First-principles data

## Be₄Pt₅Ca₂ [Fmmm, #69]
r²SCAN results
density of states at the Fermi level: 0.24 per eV per atom

## Hf2ZrPd4As4 [Pm]
r²SCAN results
density of states at the Fermi level: 0.087 per eV per atom

## Zn₂YLaGe₂ [P6₃/mmc, #194]
r²SCAN results
density of states at the Fermi level: 0.17 per eV per atom

## Pt₃Sr₂Si₅ [Ibam, #72]
r²SCAN results
density of states at the Fermi level: 0.28 per eV per atom

## HfAsS [Immm]
r²SCAN results
density of states at the Fermi level: 0.17 per eV per atom

## LaEuTe4 [P4mm]
r²SCAN+rVV10 results
density of states at the Fermi level: 0.72 per eV per atom

## B2 TiPt [Pm-3m]
r²SCAN results
density of states at the Fermi level: 1.24 per eV per atom

## HgPt₅P [P4/mmm, #123]
r²SCAN results
density of states at the Fermi level: 0.39 per eV per atom